DFT results

At the DFT-HSE06 level, a neutral vacant S site (VS) (next to 6 Sr) in Sr2YS3 in P-3m1, No. 164 (24 atoms per supercell, pure elements as reference) (remark: doubtful: it includes the strain energy of another functional's geometry) shows an E_f of 4.94 eV.

At the r2SCAN+rVV10+SOC level, a neutral In interstitial in Y4InSnC2 in P-6m2 (32-atom cell, from the pure elements) (remark: doubtful: it includes the strain energy of another functional's geometry) shows an E_f of -0.92 eV.

According to DFT-r2SCAN, a neutral Mn-on-Ag antisite defect (MnAg) in AgMnBr3 in C2/m, No. 12 (30 atoms per supercell, pure elements as reference) (remark: doubtful: it includes the strain energy of another functional's geometry) has an E_f of 0.30 eV.

According to DFT-r2SCAN, a neutral vacant Zr site (VZr) (8-fold site) in Zr5In3 in P63/mcm, No. 193 (Zr-rich limit, 32-atom supercell) has an E_f of 2.47 eV.

At the DFT-PBEsol level, a neutral Mg-on-Au antisite defect (MgAu) (next to 3 In and 6 Mg) in MgAuIn in P-62m, No. 189 (27 atoms per supercell, pure elements as reference) shows an E_f of 1.10 eV.

At the rev-vdW-DF2 level, a neutral vacant Te site (VTe) (site 7 of 7) in Pb2Cd5Te7 in P1, No. 1 (28 atoms per supercell, pure elements as reference) (remark: doubtful: it includes the strain energy of another functional's geometry) shows an E_f of 1.86 eV.

At the DFT-r2SCAN level, a neutral vacant Ga site (VGa) (site 2 of 2) in In2Ga2STe5 in Cm, No. 8 (30 atoms per supercell, pure elements as reference) shows an E_f of 1.87 eV.

At the r2SCAN+SOC level, a neutral vacant Mo site (Va(Mo)) in V2MoB6 in P6/mmm, No. 191 (54 atoms per supercell, pure elements as reference) shows an E_f of 0.33 eV.

At the DFT (LDA) level, a neutral Ni-on-P antisite defect (NiP) (9-fold site) in ScNi6P4 in P-6m2, No. 187 (33 atoms per supercell, pure elements as reference) (remark: doubtful: it includes the strain energy of another functional's geometry) shows an E_f of 2.65 eV.

At the DFT-HSE06 level, a neutral Zn-on-Cd antisite in Cd2Zn3SSe4 in C2 (40-atom cell, from the pure elements) shows an E_f of -0.19 eV.

According to BLYP, a neutral vacant Rh site (VRh) in CrFe4Rh in F-43m, No. 216 (24 atoms per supercell, pure elements as reference) (remark: doubtful: it includes the strain energy of another functional's geometry) has an E_f of 2.31 eV.

According to r2SCAN+D3(BJ)-ATM, a neutral Li vacancy in LiSrP in P4/nmm (24-atom cell, from the pure elements) has an E_f of 2.05 eV.

At the DFT-r2SCAN level, a neutral P-on-Cr antisite defect (PCr) in CrPO5 in Cc, No. 9 (28 atoms per supercell, pure elements as reference) (remark: doubtful) shows an E_f of 1.13 eV.

At the DFT-r2SCAN level, a neutral Ta-on-vanadium antisite defect (Ta(V)) (site 1 of 2) in TiTaV2O6 in R3, No. 146 (40 atoms per supercell, pure elements as reference) (remark: doubtful) shows an E_f of 1.52 eV.

According to DFT-r2SCAN, a neutral vacant Pd site (VPd) (site 2 of 3) in Pd3CuZn in Cmcm, No. 63 (30 atoms per supercell, pure elements as reference) has an E_f of 1.40 eV.

According to MACE-MPA-0+D3(BJ) (machine-learned potential), a neutral vacant H site (VH) (site 1 of 2) in CaP2O4H4 in C2/c, No. 15 (66 atoms per supercell, pure elements as reference) has an E_f of 1.42 eV.